Calculations on CrB-type ScGa(100) surface (d_slab = 7.9 Å) with r2SCAN+SOC yield a vacuum work function of 3.6 eV.
Calculations on a (010) slab of tungsten molybdenum germanide (WMo4Ge10) in Fmmm (d_slab = 8.2 Å) with DFT (r2SCAN) yield a vacuum work function of 4.5 eV.
Calculations on intermetallic Ru4Ni(010) surface in Immm (d_slab = 3.7 Å) with optB86b-vdW yield a vacuum work function of 5.1 eV.
Calculations on the (11-20) surface of Au2AgZn in R-3m (4.3 Å film) with DFT (PBEsol) yield a vacuum work function of 4.6 eV.
Calculations on intermetallic Pt7Cu4(010) surface in P-1 (d_slab = 9.2 Å) with hybrid DFT (HSE06) yield a vacuum work function of 5.1 eV.
Calculations on a sheet of Nb3SBr7 in P3m1 (3L) with r2SCAN+D3(BJ) (remark: doubtful) yield a vacuum work function of 6.2 eV.
With r2SCAN+SOC, we obtain for intermetallic Ti4NbRu5(110) surface in P4/mmm (d_slab = 4.3 Å) a vacuum work function of 4.4 eV.
With DFT (r2SCAN), we obtain for a (100) slab of tantalum ruthenium silicide (Ta2RuSi2) in C2/m (d_slab = 8.6 Å) a vacuum work function of 4.2 eV.